Simulation summary

Compound; Symmetry; Theory; Result; observed
Ba₂CoNpO₆; Fm-3m, No. 225; r2SCAN; ΔHf -2.87 eV atom⁻¹; -
MgAs₂O₄; P2₁, No. 4; PBE; "density 3.45 g cm⁻³; energy above the lowest-energy combination of other phases 23 meV/atom; crystal binding energy relative to isolated atoms 4.50 eV atom⁻¹"; -
Fe₂O(AsO₄); Pnnm, No. 58; r2SCAN+U; ΔHf -1.55 eV atom⁻¹; -
MnBO3; C2/c; r2SCAN+U; "maximum spin polarization of the current over all directions 0.0 %; maximum altermagnetic spin splitting 0.00 eV; average altermagnetic spin splitting 0.000 eV; energy of the lowest non-altermagnetic order relative to the lowest altermagnetic order -20.4 meV per magnetic atom"; -
NpCoGa₅; P4/mmm, No. 123; r2SCAN; "maximum local magnetic moment 3.46 μ_B; μ_0M_s 0.00 T; abs((N_↑ − N_↓)/(N_↑ + N_↓)) at EF 0.0 %; ferromagnetic stabilization energy relative to the lowest competing magnetic order -150 meV per magnetic atom"; -
CuNiTe₂O₈; P2₁/c, No. 14; HSE06; calculated minimum direct band gap 2.42 eV; -
calcium iodide; Pnnm, No. 58; HSE06; calculated band-gap energy 4.54 eV; CaI2 (P-3m1): band gap 6.0 eV
CaPb₂TeO₆; R-3, No. 148; r2SCAN; ε∞ (r2SCAN) 4.84; -
delta-NiIn; Pm-3m; r2SCAN; cell volume per atom 15.1 Å³ per atom; -
B2 lithium fluoride; -; HSE06; calculated band-gap energy 10.16 eV; LiF (Fm-3m): band gap 13.7 eV (single crystal, direct)
WIBr2; Cmcm; r2SCAN+U+rVV10; "maximum altermagnetic spin splitting 0.17 eV; average altermagnetic spin splitting 0.032 eV; energy of the lowest non-altermagnetic order relative to the lowest altermagnetic order -0.2 meV per magnetic atom"; -
NaMn₂F₇; C2/c, No. 15; PBE; cell volume per atom 15.3 Å³ per atom; -